Computed values

According to RPBE on rescaled r²SCAN geometries, a Cl<sub>i</sub> center in iridium (Ir) (space group Fm-3m) (lowest-energy site, Cl coordinated by 4 Ir, Cl from HCl with H<sub>2</sub> released) (remark: not checked against measurements; the small cell strains the interstitial, raising its energy) has a dissolution energy neglecting zero-point vibrations of 9.15 eV and a ZPE-corrected solution energy (ZPE from r2SCAN) of 9.20 eV.
According to r2SCAN, Na interstitial in a-Zn<sub>2</sub>SiO<sub>4</sub> (in charge state +1, E<sub>F</sub> = (E<sub>VBM</sub> + E<sub>CBM</sub>)/2, averaged over the most favourable site per cell) (remark: not checked against measurements; a learned potential made the glass; the glass settled further in some cells) has a solution energy relative to bulk Na of -3.00 eV and a solution energy relative to a free Na atom of -4.08 eV.
According to RPBE on r²SCAN geometries, a Si<sub>C</sub> center in titanium monocarbide (TiC) (space group Fm-3m) (remark: not checked against measurements) has a dissolution energy of Si with bulk Si and diamond as reference states of 3.18 eV.
According to PBEsol on r²SCAN geometries, W on Ta's site in TaN (space group P-6m2) (rich limits set by the pure elements or spontaneous vacancies, ignoring other compounds) (remark: not checked against measurements) has a defect formation energy of dissolved W, Ta-rich chemical potentials, bulk W reference of 1.56 eV and a defect formation energy of dissolved W, N-rich chemical potentials, bulk W reference of -1.11 eV.